Computed values

r²SCAN gives BaBi2O4 (space group C2/m) a calculated density of 6.82 g/cm3, an energy above the lowest-energy combination of other phases of -29 meV per atom and a cohesive energy per atom of 4.40 eV atom⁻¹.
r²SCAN predicts that Al8GeO14 (space group Pmc21) has a calculated density of 3.21 g/cm3, an energy above the lowest-energy combination of other phases of 96 meV per atom and a cohesive energy per atom of 6.17 eV atom⁻¹.
r²SCAN gives Ca3MgO (space group Pm-3m) a calculated density of 2.19 g/cm3, an energy above the lowest-energy combination of other phases of 84 meV per atom, a cohesive energy per atom of 3.40 eV atom⁻¹ and a total density of states (TDOS) at E_F of 0.52 per eV per atom.
r2SCAN+rVV10 gives P2TeSe2 (space group C2/m) a calculated density of 4.68 g/cm3, an energy above the lowest-energy combination of other phases of 110 meV per atom and a cohesive energy per atom of 2.95 eV atom⁻¹.
r2SCAN+rVV10 predicts that Cd3BeS4 (space group I-42m) has a calculated density of 4.52 g/cm3, an energy above the lowest-energy combination of other phases of 26 meV per atom and a cohesive energy per atom of 3.38 eV atom⁻¹.
r2SCAN+rVV10 predicts that Sr4As2O (space group I4/mmm) has a calculated density of 4.52 g/cm3, an energy above the lowest-energy combination of other phases of -44 meV per atom and a cohesive energy per atom of 4.27 eV atom⁻¹.
r2SCAN+U predicts that rhombohedral LaFeO3 (space group R-3c) has a calculated density of 6.63 g/cm3 and an energy above the lowest-energy combination of other phases of 6 meV per atom. Experiment gives LaFeO3 (orthorhombic perovskite, Pbnm setting, Pnma) a density of 6.656 g/cm³ (X-ray density).
r²SCAN gives Cr4GeS8 (space group F-43m) a calculated density of 3.71 g/cm3, an energy above the lowest-energy combination of other phases of 19 meV per atom and a cohesive energy per atom of 4.07 eV atom⁻¹.
r²SCAN gives LaY2Co (space group Pnma) a calculated density of 5.70 g/cm3, an energy above the lowest-energy combination of other phases of 13 meV per atom, a cohesive energy per atom of 4.27 eV atom⁻¹ and a total density of states (TDOS) at E_F of 0.72 per eV per atom.
r2SCAN+rVV10 gives GeSiTe3 (space group P21/c) a calculated density of 5.18 g/cm3, an energy above the lowest-energy combination of other phases of 117 meV per atom and a cohesive energy per atom of 3.22 eV atom⁻¹.
PBEsol predicts that Sc5Ge4 (space group Pnma) has a calculated density of 4.98 g/cm3, an energy above the lowest-energy combination of other phases of -5 meV per atom and a total density of states (TDOS) at E_F of 0.62 per eV per atom.
r2SCAN+rVV10 gives Zr2Se2S (space group Fddd) a calculated density of 5.65 g/cm3, an energy above the lowest-energy combination of other phases of 20 meV per atom, a cohesive energy per atom of 5.77 eV atom⁻¹ and a total density of states (TDOS) at E_F of 0.49 per eV per atom.